{"compound": "lithium copper palladium fluoride Li₂CuPdF₆", "space_group": "P1", "method": "r2SCAN shifted to the HSE06 gap", "refractive index at long wavelengths": 1.62, "electronic permittivity": 2.61, "refractive index at 589 nm": 1.65, "birefringence at long wavelengths": 0.050, "birefringence at 589 nm": 0.058, "Abbe number": 24}